Calculated properties

Ru(0001) (clean surface), reaction CoCp(CO)2 → C7H4CoO2* + H* (by C-H scission; CoCp(CO)2 = dicarbonyl(cyclopentadienyl)cobalt) at a full inhibitor layer of bis(dimethylamino)dimethylsilane (bound by SiMe2(NMe2)2 → SiC6H17N2* + ½ H2; 1.9 per nm²), surface cell area 1.57 nm², p = 10 Pa
functional: transition-state theory on r2SCAN+rVV10
remark: not checked against measurements; an unconfirmed saddle; the inhibitors move aside, over an unknown barrier; with estimated vibrations
lg(A/s⁻¹) for the forward reaction of the adsorbed reactant, T = 250 °C: 11.6
base-10 logarithm of the unimolecular rate constant from the adsorbed state in s⁻¹ at 250 °C: 1.8

amorphous SiO2 film surface with an areal OH density of 4.1/nm², reaction [C5H7O2]* + MoF6 → F* + [C5H7O2]MoF5* at a full inhibitor layer of acetylacetone (enol) (bound by Hacac → C5H7O2* + H*; 0.7 per nm²), surface cell area 1.45 nm², p = 10 Pa
functional: transition-state theory on r2SCAN+rVV10
remark: not checked against measurements; an unconfirmed saddle; one patch of a glass that a learned potential made; the slab has a lower form; with estimated vibrations
lg(A/s⁻¹) for the forward reaction of the adsorbed reactant, T = 400 °C: 12.4
base-10 logarithm of the unimolecular rate constant from the adsorbed state in s⁻¹ at 400 °C: 5.6

W(110) (clean surface), reaction HfCl4 → HfCl3* + Cl* at a full inhibitor layer of methanethiol (bound by MeSH → CH3S* + ½ H2; 8.1 per nm²), less one molecule per cell,, surface cell area 1.48 nm², p = 10 Pa
functional: transition-state theory on r2SCAN+rVV10
remark: not checked against measurements; a higher saddle may lie on the way; a lower path may exist; an unconfirmed saddle; other bonds change too; the inhibitors move aside, over an unknown barrier; the reference layer relaxed to a lower form; with estimated vibrations
lg(A/s⁻¹) for the forward reaction of the adsorbed reactant, T = 250 °C: 11.3
base-10 logarithm of the unimolecular rate constant from the adsorbed state in s⁻¹ at 250 °C: 12.6
log10 of the gross forward rate per site in s⁻¹ at 250 °C, not corrected for the reverse reaction: 3.3

pristine TiN(100), reaction WCl5 → WCl4* + Cl* at a full inhibitor layer of acetic acid (bound by AcOH → C2H3O2* + ½ H2; 5.6 per nm²), surface cell area 1.78 nm², p = 10 Pa
functional: transition-state theory on r2SCAN+rVV10
remark: not checked against measurements; a higher saddle may lie on the way; each molecule is taken to wait as the bound ion; the adsorbed precursor is ionized, so this holds only at about one per cell; with estimated vibrations
lg(A/s⁻¹) for the forward reaction of the adsorbed reactant, T = 400 °C: 10.6
base-10 logarithm of the unimolecular rate constant from the adsorbed state in s⁻¹ at 400 °C: -10.7

bare Mo(110), reaction Mo(NtBu)2(NMe2)2 → Mo(NtBu)2(NMe2)* + NMe2* (Mo(NtBu)2(NMe2)2 = bis(tert-butylimido)bis(dimethylamido)molybdenum) at a full inhibitor layer of acetylacetone (enol) (bound by Hacac → C5H7O2* + ½ H2; 3.3 per nm²), 1.54 nm² cell, gas at 10 Pa
functional: transition-state theory on r2SCAN+rVV10
remark: not checked against measurements; from a constrained structure, not a true saddle; with estimated vibrations
lg(A/s⁻¹) for the forward reaction of the adsorbed reactant, T = 250 °C: 8.5
base-10 logarithm of the unimolecular rate constant from the adsorbed state in s⁻¹ at 250 °C: -42.0

Cu(111) (clean surface), reaction [C8H17S]* + Hf(NMe2)4 → NMe2* + [C8H17S]Hf(NMe2)3 (Hf(NMe2)4 = tetrakis(dimethylamido)hafnium) at a full inhibitor layer of 1-octanethiol (bound by OctSH → C8H17S* + ½ H2; 6.1 per nm²), less one molecule per cell,, surface cell area 1.48 nm², p = 10 Pa
functional: transition-state theory on r2SCAN+rVV10
remark: not checked against measurements; from a constrained structure, not a true saddle; with estimated vibrations
lg(A/s⁻¹) for the forward reaction of the adsorbed reactant, T = 250 °C: 9.9
base-10 logarithm of the unimolecular rate constant from the adsorbed state in s⁻¹ at 250 °C: -43.7

hydroxylated m-ZrO2(-111) with 4.5 bridging OH/nm², reaction [C6H6N]* + Hf(NMe2)4 → NMe2* + [C6H6N]Hf(NMe2)3* (Hf(NMe2)4 = tetrakis(dimethylamido)hafnium) at a full inhibitor layer of aniline (bound by aniline + OH* → C6H6N* + H2O; 2.3 per nm²), surface cell area 1.33 nm², p = 10 Pa
functional: transition-state theory on r2SCAN+rVV10
remark: not checked against measurements; from a constrained structure, not a true saddle; the top may be a constrained point on the way into the layer; with estimated vibrations
lg(A/s⁻¹) for the forward reaction of the adsorbed reactant, T = 250 °C: 7.1
base-10 logarithm of the unimolecular rate constant from the adsorbed state in s⁻¹ at 250 °C: 2.8

amorphous Al2O3 film surface with an areal OH density of 7.2/nm², reaction [C5H7O2]* + Mo(MeCp)(CO)2(NO) → [C5H7O2]Mo(MeCp)(CO)(NO)* + CO (Mo(MeCp)(CO)2(NO) = dicarbonyl(methylcyclopentadienyl)(nitrosyl)molybdenum) at a full inhibitor layer of acetylacetone (enol) (bound by Hacac + OH* → C5H7O2* + H2O; 3.6 per nm²), less one molecule per cell,, surface cell area 1.11 nm², p = 10 Pa
functional: transition-state theory on r2SCAN+rVV10
remark: not checked against measurements; an unconfirmed saddle; one patch of a glass that a learned potential made; the slab has a lower form; with estimated vibrations
lg(A/s⁻¹) for the forward reaction of the adsorbed reactant, T = 250 °C: 11.3
base-10 logarithm of the unimolecular rate constant from the adsorbed state in s⁻¹ at 250 °C: -12.7

amorphous Ta2O5 film surface with an areal OH density of 4.7/nm², reaction [C5H7O2]* + MoCl5 → Cl* + [C5H7O2]MoCl4* at a full inhibitor layer of acetylacetone (enol) (bound by Hacac + OH* → C5H7O2* + H2O; 3.1 per nm²), surface cell area 1.27 nm², p = 10 Pa
functional: transition-state theory on r2SCAN+rVV10
remark: not checked against measurements; a higher saddle may lie on the way; an unconfirmed saddle; one patch of a glass that a learned potential made; the slab has a lower form; with estimated vibrations
lg(A/s⁻¹) for the forward reaction of the adsorbed reactant, T = 400 °C: 13.2
base-10 logarithm of the unimolecular rate constant from the adsorbed state in s⁻¹ at 400 °C: 1.8

amorphous HfO2 film surface with an areal OH density of 6.7/nm², reaction O-H* + HfCl4 → O-HfCl3* + HCl at a full inhibitor layer of acetylacetone (enol) (bound by Hacac + OH* → C5H7O2* + H2O; 3.3 per nm²), less one molecule per cell,, surface cell area 1.19 nm², p = 10 Pa
functional: transition-state theory on r2SCAN+rVV10
remark: not checked against measurements; from a constrained structure, not a true saddle; one patch of a glass that a learned potential made; the true top may be higher; with estimated vibrations
lg(A/s⁻¹) for the forward reaction of the adsorbed reactant, T = 250 °C: 13.1